Computed values

Compound	Case	Theory	Remark	ΔE_vac(doped) − ΔE_vac(undoped), both taken as the originally higher-E_vac face minus the originally lower one [eV]
freestanding (-111)-oriented monoclinic Hf0.5Zr0.5O2 (P21/c) thin film with a thickness of 6 cation layers	Hf and Zr in alternate planes, with 2 H2O taken up on each face, doped with 1 Ti for Hf per 44 Å² cell, dopants in the second cation layer at the face with the higher vacuum level before doping	r2SCAN on r2SCAN+rVV10 geometries	not checked against measurements; sensitive to the arrangement of H	0.18